Calculated properties

Within LAK + Boltzmann transport with a constant mean free path, Ta5GeB2 (space group I4/mcm) (r2SCAN structure) (remark: the same calculation in r2SCAN missed its lab check) is found to have an apparent carrier density from the size of the mean Hall coefficient at 295 K of 1.38 ×10²² cm⁻³ and a Hall mobility at 295 K per nm of mean free path of 2.36 cm²/(V s). Within HSE06 + Boltzmann transport with a constant mean free path, epsilon-Ti<sub>2</sub>N (r2SCAN structure) (remark: the same calculation in r2SCAN missed its lab check; so anisotropic that a polycrystal's value can lie far from the mean) is found to have an apparent carrier density from the size of the mean Hall coefficient at 295 K of 2.35 ×10²² cm⁻³ and a Hall mobility at 295 K per nm of mean free path of 2.05 cm²/(V s). LaCu<sub>2</sub>Si<sub>2</sub> (space group I4/mmm) (r2SCAN structure) was studied in PBEsol + Boltzmann transport with a constant mean free path (remark: the same calculation in r2SCAN missed its lab check), where its apparent carrier density from the size of the mean Hall coefficient at 295 K equals 1.86 ×10²² cm⁻³ and its Hall mobility at 295 K per nm of mean free path equals 2.22 cm²/(V s). Within LAK + Boltzmann transport with a constant mean free path, La2NiGa10 (space group I4/mmm) (r2SCAN structure) (remark: the same calculation in r2SCAN missed its lab check; so anisotropic that a polycrystal's value can lie far from the mean) is found to have an apparent carrier density from the size of the mean Hall coefficient at 295 K of 0.518 ×10²² cm⁻³ and a Hall mobility at 295 K per nm of mean free path of 3.86 cm²/(V s). Within LAK + Boltzmann transport with a constant mean free path, LuRu<sub>3</sub>B<sub>2</sub> (space group P6/mmm) (r2SCAN structure) (remark: the same calculation in r2SCAN missed its lab check) is found to have an apparent carrier density from the size of the mean Hall coefficient at 295 K of 8.44 ×10²² cm⁻³ and a Hall mobility at 295 K per nm of mean free path of 0.661 cm²/(V s). Within HSE06 + Boltzmann transport with a constant mean free path, half-Heusler MgNiSb (r2SCAN structure) (remark: the same calculation in r2SCAN missed its lab check) is found to have an apparent carrier density from the size of the mean Hall coefficient at 295 K of 2.94 ×10²² cm⁻³ and a Hall mobility at 295 K per nm of mean free path of 2.03 cm²/(V s). In<sub>2</sub>Bi (space group P6<sub>3</sub>/mmc) (r2SCAN structure) was studied in HSE06 + Boltzmann transport with a constant mean free path (remark: the same calculation in r2SCAN missed its lab check; without dispersion, so weakly bound layers or chains may lie too far apart), where its apparent carrier density from the size of the mean Hall coefficient at 295 K equals 1.51 ×10²² cm⁻³ and its Hall mobility at 295 K per nm of mean free path equals 3.06 cm²/(V s). Within HSE06 + Boltzmann transport with a constant mean free path, D022-TiGa<sub>3</sub> (r2SCAN structure) (remark: the same calculation in r2SCAN missed its lab check) is found to have an apparent carrier density from the size of the mean Hall coefficient at 295 K of 2.80 ×10²² cm⁻³ and a Hall mobility at 295 K per nm of mean free path of 1.54 cm²/(V s).